Computed values

With LDA, we obtain for a 5-layer stack of BN in Ab Ba Ac Cb Bc stacking (sites lettered from the bottom, anions in capitals) (remark: not checked against measurements) a lattice constant (fixed at the monolayer value) of 2.489 angstrom, a Δφ (electrostatic potential in vacuum, above minus below) of 297.7 mV and an out-of-plane polarization P_2D (positive upward) of 2.636 pC/m.
Calculations on an antiparallel bilayer of CdI2-type ZnCl2 on H-MoTe2 sliding from AbA BaC to AbA CbA stacking (site order bottom to top, uppercase = anion, coherently strained layers) with optB86b-vdW (remark: not checked against measurements) yield a lattice const. of 3.526 angstrom, a shift in the vacuum electrostatic potential step, Δ(V_above − V_below) of 5.7 mV and a switchable out-of-plane polarization P_2D (half the absolute change in dipole per area) of 0.025 pC/m.
With r2SCAN+rVV10, we obtain for a bilayer of α-In2Se3-type Ga2Se3 (fourfold side down) sliding from AbBcA BaAcB to AbBcA CbBaC stacking (sites labeled bottom to top, uppercase for anions and lowercase for cations) a lattice constant (fixed at the monolayer value) of 3.776 angstrom.
Calculations on a 3-layer stack of InSe in AbbA BccB CaaC stacking (sites lettered from the bottom, anions in capitals) with optB86b-vdW (remark: not checked against measurements) yield a lattice constant (fixed at the monolayer value) of 4.022 angstrom, an interlayer binding energy Eb per interface of 18.84 meV/Å², a Δφ (electrostatic potential in vacuum, above minus below) of -16.7 mV and an out-of-plane polarization P_2D (positive upward) of -0.148 pC/m.
With r2SCAN+rVV10, we obtain for a parallel H-MoTe2 bilayer switching from AbA BcB to AbA CaC stacking by interlayer sliding (biaxial strain ε = -1%, site order: bottom to top, uppercase = anion) (remark: not checked against measurements) a lattice constant (fixed at the monolayer value under this strain) of 3.501 angstrom, a shift in the vacuum electrostatic potential step, Δ(V_above − V_below) of 93.7 mV, a switchable out-of-plane polarization P_2D (half the absolute change in dipole per area) of 0.415 pC/m, an interlayer BE of 21.25 meV/Å², a barrier height along the sliding path of 17.41 meV per unit cell and an E_barrier/A for interlayer sliding of 1.640 meV/Å².
With LDA, we obtain for a bilayer of α-In2Se3 (fourfold side up) on α-In2Se3 (fourfold side down) sliding from AbBcA BaCcB to AbBcA CbAaC stacking (at -1% biaxial strain, sites lettered from the bottom, anions in capitals) (remark: not checked against measurements; a layer's own planes slip at some shifts, so it may keep its form only by symmetry) a lattice constant (fixed at the monolayer value under this strain) of 3.942 angstrom, a shift in the vacuum electrostatic potential step, Δ(V_above − V_below) of -76.4 mV, a switchable out-of-plane polarization P_2D (half the absolute change in dipole per area) of 0.338 pC/m and a maximum lateral force per unit area during interlayer sliding of 381 MPa.
With LDA, we obtain for a 5-layer stack of WS2 in AbA BcB CaC AbA BaB stacking (sites labeled bottom to top, uppercase for anions and lowercase for cations) (remark: not checked against measurements) a lattice constant (fixed at the monolayer value) of 3.131 angstrom, a Δφ (electrostatic potential in vacuum, above minus below) of -237.6 mV and an out-of-plane polarization P_2D (positive upward) of -2.104 pC/m.
With r2SCAN+rVV10, we obtain for 4-layer MoS2 with mixed 3R/2H stacking (AbA BcB CbC AcA) (sites labeled bottom to top, uppercase for anions and lowercase for cations) a lattice constant (fixed at the monolayer value) of 3.171 angstrom.